| compound | symmetry | theory | remark | energy of mixing from Ba3NiO4 and Ba3NiS4 in the R-3c structure [meV/atom] |
|---|---|---|---|---|
| Ba6Ni2O5S3 | C2 | r²SCAN | doubtful: it includes the strain energy of another functional's geometry | 82.24 |